DFT results

Task: estimate the r2SCAN+rVV10 result for an N atom (in C6H20GeHfN3O3; bonded to 2 C and Hf; one of 3 alike) of the adsorbed product of the step Ge-O-H* + Hf(NMe2)4 → Ge-O-Hf(NMe2)3* + HNMe2 (earlier: GeCl4 binds at O-H and loses Cl as HCl, then H2O replaces the grafted group's Cl with OH, releasing HCl (three times)) on α-cristobalite SiO2(101) with 4.9 single silanols per nm² (coverage 0.61 per nm²) (remark: the product may have lower forms).
Answer: bond length d(N-C) 1.45 Å, bond length d(N-Hf) 2.04 Å and vertical distance above the highest heavy atom of the adsorbate-free surface 2.7 Å

Q: What does HSE06 on r2SCAN geometries give for an O atom (bonded to 3 In, 1 Ga and 1 Zn; to 2 In and 1 Ga without the defect; 3.64 Å from the defect) at interstitial H (charge -1; as H on metal; nearest metals Ga at 1.7 Å, In at 1.9 Å, Zn at 2.2 Å, Ga at 3.0 Å and In at 3.4 Å) in In-Ga-Zn oxide (amorphous, 3:1:2 metal atomic ratio) (remark: such values missed their lab check; a learned potential made the glass; the structure isn't a minimum in HSE06; usually not the lowest form at this charge; the sign means little, as η is near 1)?
A: The ¹⁷O C_Q is 1.93 MHz.

Q: What does r2SCAN+rVV10 give for interstitial Al in As2Se3 in C2/m, No. 12?
A: The Bader charge of the Al atom in charge state +3 is 2.17 e and the Bader charge of the Al atom in charge state +1 is 2.19 e.

Task: estimate the PBEsol on rescaled r2SCAN geometries result for a freestanding 2.28-nm-thick (111)-oriented thin film of Mo in Im-3m, No. 229 (25 atomic layers, 300 K, current along [10-1]) (remark: not checked against measurements).
Answer: Sharvin conductance per unit width 15.5 G₀/nm, ballistic conductance per unit cross-sectional area 0.533 ×10¹⁵ S/m², per-area ballistic conductance ratio (G/A)/(G/A)_bulk 0.432 and bulk-normalized conductivity (CRTA, same τ as bulk) 0.169

Task: estimate the HSE06 result for Na migration by the interstitial mechanism in MgO in Fm-3m (path: the lowest for long-range travel, charge +1) (remark: a rival form or path lies close; not checked against measurements).
Answer: volume of migration, defined as +∂Em/∂p 2.0 Å³, biaxial strain sensitivity of the activation energy for migration, (001) plane, tension positive, signed minimum over orientations -326 meV/%, highest slope of migration energy vs. tensile biaxial strain in the (001) plane among hop orientations 120 meV/%, min. dE_m/dε over orientations (uniaxial stress ∥ [110], tensile ε > 0) -174 meV/% and (∂Em/∂ε)_max over orientations, uniaxial stress along [110], tension positive 57 meV/%

Task: estimate the r2SCAN+rVV10 result for antipolar orthorhombic (Pbca) ZrO2 with Ga on 3.12% of the cation sites and Nb on 3.12% of the cation sites (stress-free, one quasi-random Zr30GaNbO64 cell) (remark: not checked against measurements).
Answer: E − E_Pca2_1 -9.0 meV per formula unit

Q: What does LAK on r2SCAN geometries give for an O atom (bonded to 2 In and 1 Ga; 2.96 Å from the defect) at an O vacancy holding one H (charge -1; as H on metal; the missing O was bonded to 2 In and 1 Zn; nearest metals Zn at 1.8 Å, In at 2.3 Å, In at 2.3 Å, Ga at 3.2 Å and Ga at 3.7 Å) in low-density a-InGaZnO4 (ρ = 4.75 g/cm³) (remark: such values missed their lab check; a learned potential made the glass; metals trap two of the electrons, and in HSE06 such forms are almost never as stable as charge +1; the sign means little, as η is near 1)?
A: The ¹⁷O C_Q is 4.91 MHz.

Task: estimate the r2SCAN + Landauer transport result for the hcp Ru(0001) / 3.5 N atoms per nm² / hcp Ru(0001) junction (listed from the bottom up, close-packed rows parallel) (remark: this method missed its lab check on sharp joins of pure metals; an idealized interface).
Answer: resistance-area product 0.474 fΩ m², 1 − T̄ (T̄ = mean electron transmission probability) 44.6 % and G/A (Landauer) 0.9403 ×10¹⁵ S/m²

Q: What does r2SCAN+rVV10 give for a shorted capacitor of polar (Pca21) Hf0.5Zr0.5O2 (001) between W(110) electrodes (8 cation planes thick, ordered alloy, bcc W strained to fit the film, abrupt single-domain model, polarization counted from cubic fluorite, with W in place of all the outermost cations and 1 O added for each outermost cation at its top interface, polarized away from the top interface, at the interface that the polarization points toward) (remark: not checked against measurements; the film became distorted at an interface)?
A: The number of contacts per unit area between film Hf and electrode W atoms is 15.1 per nm², the min. contact length (film Hf to electrode W) is 2.87 Å and the mean interfacial bond length between film Hf and electrode W is 3.32 Å.

Task: estimate the ωB97M-V//ωB97X-D3(BJ) result for gaseous GaCl2(NHtBu) (name: (tert-butylamido)dichlorogallium) (remark: the ion is at best metastable).
Answer: cation energy change on optimisation from the neutral molecule's geometry -0.47 eV

Q: What does LC-ωPBE-D3(BJ)/SMD//B3LYP-D4 with no outer waters and a literature proton hydration energy give for the aqueous equilibrium [Cu(C4H4O6)(H2O)3] ⇌ [Cu(C4H3O6)(H2O)3]⁻ + H⁺ (ligand, in any protonation state: L-tartrate) (remark: the same calculation in ωB97M-V/SMD missed its lab check; the method's mean absolute error on like measurements is 4.1 log units)?
A: The ionisation constant pKa at 25 °C is 9.6.

Q: What does RPBE ΔSCF on r2SCAN+rVV10 geometries give for an N atom (bonded to 2 C and Sn, and to Ir of the surface; one of 2 alike) of intact adsorbed Sn(NMe2)4 on clean Ir(111) (coverage 0.98 per nm²) (remark: not checked against measurements; partly dissociated, with a bond stretched by over 18%; at best metastable, as a reacted form is lower)?
A: The Fermi-referenced nitrogen 1s binding energy plus the adsorbate-free surface's work function, minus the 1s binding energy of nitrogen bonded to 2 C and Sn in gaseous Sn(NMe2)4 is -0.19 eV.